Calculated properties

Cu(111) (clean surface), surface Cu atom (bonded to 9 Cu, and to N of the adsorbate; 0.1 Å above the adsorbate-free surface's top heavy atom; one of 4 alike) beside the adsorbed product of the step N2H4 → NH2* + NH2* (N2H4 dissociates at its N-N bond), adsorption density 1.14 nm⁻²; r²SCAN on r²SCAN+rVV10 geometries (remark: the product may have lower forms); Bader charge of Cu (ground state): 0.20 e; Bader charge of Cu (with the core hole, counting its charge): 0.69 e
RhSi (Pnma, orthorhombic), interstitial copper atom (Cu_i); r2SCAN meta-GGA; Bader charge of Cu: -0.51 e; magnetic moment of Cu: 0 μB; relaxation volume: 13.0 Å³; shortest Cu-Si distance: 2.14 Å; shortest Cu-Rh distance: 2.47 Å
bare, unpassivated (111) Cu2O, surface Cu atom (bonded to 2 H and O, and to Si of the adsorbate; 0.3 Å below the adsorbate-free surface's top heavy atom) beside reacted SiH3(NiPr2) (split into C6H16NSi (on Cu and O) and H (on Cu)), adsorption density 0.81 nm⁻²; r²SCAN on r²SCAN+rVV10 geometries (remark: another termination may be more stable; the surface is metastable, as it has a lower form; includes a rearrangement of the slab; other products may be lower); Bader charge of Cu (ground state): 0.43 e; Bader charge of Cu (with the core hole, counting its charge): 0.98 e